Computed values

| Formula | Space group | Functional | Remark | Result |
|---|---|---|---|---|
| H4 O2 S1 Se1 Si2 | Pc, #7 | rVV10 | - | E_f -0.48 eV atom⁻¹ |
| Mn4 Ta5 W1 | P4/mmm, #123 | SevenNet-l3i5 (machine-learned potential) | without LO-TO splitting | top zone-centre optical mode 235 cm-1 |